First-principles data

tetragonal ScNbO₄ in I4̄m2, No. 119 by r2SCAN => lattice parameter a 3.937 Å, c lattice constant 10.22 Å, ρ 4.230 g/cc, mean nearest-neighbour distance 1.992 Å